First-principles data

| crystal | space group | case | method | remark | work function [eV] |
|---|---|---|---|---|---|
| lanthanum copper gold germanide LaCuAuGe2 | I-4m2 | (100) facet, slab thickness = 8.5 Å | r2SCAN+rVV10+SOC | - | 4.01 |
| (101) intermetallic Pd3CuIn2 surface | P4/mmm | slab thickness = 9.2 Å | r2SCAN | - | 4.27 |
| cesium potassium osmium oxide Cs2K2OsO4 | C2/m | (010) facet, slab thickness = 9.6 Å | PBEsol | - | 2.41 |
| LaAu2 | Imma | (110) surface, 9.8 Å film | HSE12s | - | 3.35 |
| ruthenium palladium silicide Ru4PdSi5 | P4/mmm | (110) facet, slab thickness = 6.2 Å | r2SCAN | - | 4.92 |
| Ca4Ag2ZnGa | R-3m | (11-20) surface, 10.3 Å film | WC | - | 2.18 |
| (110) intermetallic RuPtNi3Al5 surface | P4mm | slab thickness = 4.2 Å | r2SCAN | - | 4.87 |
| (001) intermetallic PtCu8 surface | I4/mmm | slab thickness = 5.4 Å | r2SCAN | doubtful | 4.70 |
| lanthanum cobalt antimonide LaCoSb2 | P4/nmm | (100) facet, slab thickness = 8.7 Å | HISS | doubtful | 3.55 |
| (11-20) Ge1 N1 Ti2 surface | R-3m | slab thickness = 7.5 Å | PBEsol | - | 3.42 |
| titanium cobalt arsenide TiCoAs | Pnma | (010) facet, slab thickness = 7.3 Å | HSE06 | - | 4.39 |
| (0001) intermetallic Fe2Co3 surface | R-3m | slab thickness = 8.1 Å | HSE06 | - | 3.89 |
| vanadium tungsten germanide VWGe4 | P4/mmm | (110) facet, slab thickness = 6.9 Å | HSE06 | doubtful | 4.33 |
| (11-20) intermetallic MnFe2Ni surface | P-6m2 | slab thickness = 4.9 Å | HSE06 | doubtful | 3.88 |
| TaAs | P63/mmc | (10-10) surface, 11.6 Å film | r2SCAN+SOC | - | 4.44 |
| (001) lacunar spinel V4GeSe8 surface | F-43m | slab thickness = 10.0 Å | r2SCAN | doubtful | 4.66 |
| Hf2Te3 | R-3 | (11-20) surface, 10.3 Å film | PBEsol | - | 4.58 |
| intermetallic Pt4NiCu4 | - | slab model of the (001) surface, thickness: approx. 7 Å, indexing: ordered cell, substitution: Au for outermost Cu | HSE06 | - | 5.32 |
| MgAg3Ga3 | R-3m | (10-11) surface, 12.6 Å film | HSE06 | - | 4.33 |
| (100) intermetallic Mg8In3 surface | C2/m | slab thickness = 9.6 Å | TM | - | 3.72 |
| MgFe6Ge4 | R-3m | (0001) surface, 13.0 Å film | PBEsol | - | 4.78 |
| (10-11) intermetallic Sc4Co2Cu surface | R-3m | slab thickness = 11.2 Å | PBEsol | - | 3.09 |
| (100) intermetallic CrIr2Rh surface | I4/mmm | slab thickness = 5.7 Å | r2SCAN | doubtful | 5.00 |
| (110) Br4 F2 Rb2 Ta1 surface | C2/m | slab thickness = 5.9 Å | PBEsol | - | 3.49 |
| (001) intermetallic CaNi4Sn6 surface | I-42m | slab thickness = 9.4 Å | optB88-vdW | - | 4.36 |
| yttrium telluride YTe2 | P4/nmm | (100) facet, slab thickness = 11.0 Å | PBEsol | - | 5.15 |
| intermetallic Ti2Pd2Ag | - | slab model of the (100) surface, thickness: approx. 15 Å, indexing: ordered cell, substitution: Ni for outermost Pd | r2SCAN | doubtful | 3.84 |
| (110) intermetallic MgVCo2 surface | P4/mmm | slab thickness = 4.0 Å | r2SCAN | doubtful | 4.02 |
| (110) intermetallic TiTa4W5 surface | P4/mmm | slab thickness = 6.8 Å | PBEsol | - | 4.87 |
| (110) intermetallic Ir3PtGa4 surface | P4/mmm | slab thickness = 4.1 Å | r2SCAN | - | 5.00 |
| (11-20) ordered InTe0.4Se0.4S0.2 surface | R3m | slab thickness = 8.3 Å | PBEsol | - | 4.39 |
| (11-20) intermetallic Ta3Ru4Al surface | R-3m | slab thickness = 10.9 Å | HSE06 | - | 4.80 |